DyRu3B2 (P6/mmm, no. 191)
functional: r2SCAN
remark: 4f levels left out
calculated band gap: 0.00 eV

ScMg2In (P4/mmm, no. 123)
functional: r2SCAN
field gradient Vzz (Sc): 1.02 ×10²¹ V/m²
field gradient's asymmetry (Sc): 0.00
quadrupole coupling size (Sc): 5.44 MHz
highest NQR line (Sc): 1.16 MHz
field gradient Vzz (Mg): 0.83 ×10²¹ V/m²
field gradient's asymmetry (Mg): 0.35